compound  symmetry  case  method  remark  result
amorphous SiO2 with 4.1 OH per nm²  -  reaction [C4H9O3P]H* + RuCp2 → [C4H9O3P]Ru(C5H5)* + CpH (RuCp2 = bis(cyclopentadienyl)ruthenium) at a full inhibitor layer of butylphosphonic acid (bound by BuPO3H2 + OH* → PC4H10O3* + H2O; 3.4 per nm²), 1.45 nm² cell, gas at 10 Pa  transition-state theory on HSE06-D3(BJ)//r²SCAN+rVV10  not checked against measurements; one patch of a glass that a learned potential made; the slab has a lower form; with estimated vibrations  log10(net TOF / s⁻¹) at 150 °C, without competing reactions -25.3; log10(net TOF / s⁻¹) at 250 °C, without competing reactions -20.6; log10(net TOF / s⁻¹) at 350 °C, without competing reactions -17.4
ceria (CeO2)  Fm-3m  interstitial W  r²SCAN with HSE06 band edges  a lower state may be missing; spin-orbit coupling matters here, and is left out; less sure for a partly filled d or f shell; r2SCAN misplaces the host's 4f levels; a charge may not be stable; the host's gap may be too narrow  (3+/2+) charge transition level above the VBM 1.91 eV; (3+/2+) charge transition level below the CBM 1.72 eV
the reaction MoO2Cl2* → MoOCl2* + O* on Mo(110) precovered with 7.1 CH3 per nm²  -  1.12 nm² cell  harmonic transition-state theory on optB88-vdW//rev-vdW-DF2  the same calculation in rev-vdW-DF2 missed its lab check on clean surfaces' barriers; the saddle has no imaginary mode on a rigid slab; may be too fast, as any rise to the separated fragments isn't counted  log10 of the rate constant of the forward reaction in s⁻¹ at 200 °C 10.9; log10 of the rate constant of the forward reaction in s⁻¹ at 300 °C 11.2; log10 of the rate constant of the forward reaction in s⁻¹ at 400 °C 11.5; base-10 logarithm of the reaction probability per incident gas molecule at 300 °C, if not blocked by the layer 0.0
β-Si$_{3}$N$_{4}$  -  point defect La$_\text{Si}$, defect charge -1, off-center La resembling an interstitial next to a vacancy, scattering by free carriers excluded, 1e20 defects per cm³, at 300 K within the RTA  PBEsol (partly with r²SCAN force constants) + T-matrix and Boltzmann transport  the same calculation in r2SCAN missed its lab check on dopants that give free carriers; the defect's scattering is probably a little low; this method makes the pure crystal's conductivity far too high  vibrational frequency below which modes carry 50% of the phonon heat flux 4.0 THz; phonon mean free path ℓ at which the normalised accumulated κ is 50% 77 nm
a free-standing (001) film of 2 cation layers cut from polar orthorhombic (Pca21) ZrO2  -  polar axis c, with 1 × (OH⁻ added on the positive face and H⁺ added on the negative face) per 27 Å² cell  r²SCAN+rVV10  not checked against measurements; it may have no barrier to the lower form; only metastable  surface formation energy (mean of both faces, relative to the crystal and free H2O at 0 K) 1.29 J/m^2; total energy referenced to the bulk monoclinic (P21/c) crystal and isolated H$_{2}$O molecules at T = 0 K 1110.3 meV per cation; ΔE above the lowest-energy configuration found for the same film 11 meV per cation
Ru adatom on bare NiAl(110)  -  -  transition-state theory on rev-vdW-DF2 with r²SCAN+rVV10's prefactor  the same calculation in r2SCAN+rVV10 missed its lab check on barriers  site-to-site jump frequency per path along the easiest direction at 25 °C 520 s⁻¹; site-to-site jump frequency per path along the easiest direction at 100 °C 48000 s⁻¹; site-to-site jump frequency per path along the easiest direction at 250 °C 8.6e+06 s⁻¹; site-to-site jump frequency per path along the easiest direction at 400 °C 1.5e+08 s⁻¹
Rh(acac)(CO)2 adsorbed on Rh(111) precovered with 10.2 O per nm²  -  1.57 nm² cell, acac: acetylacetonate  RPBE//rev-vdW-DF2  the same calculation in rev-vdW-DF2 missed its lab check on clean surfaces  adsorption energy E$_{ads}$ (negative = bound) 0.57 eV
amorphous InGaZnO$_{4}$ with no terminating surface groups  -  reaction NH3 → NH2* + H* (dissociative adsorption), periodic cell with a 1.16 nm² cross section  transition-state theory on RPBE//r²SCAN+rVV10  r2SCAN+rVV10 missed its lab check on barriers; one patch of a glass that a learned potential made  log10 of the first-order rate constant in s⁻¹ for barrier crossing from the adsorbed state at 100 °C 1.1; log10 of the first-order rate constant in s⁻¹ for barrier crossing from the adsorbed state at 200 °C 3.5; log10 of the first-order rate constant in s⁻¹ for barrier crossing from the adsorbed state at 300 °C 5.1; log10 of the first-order rate constant in s⁻¹ for barrier crossing from the adsorbed state at 400 °C 6.2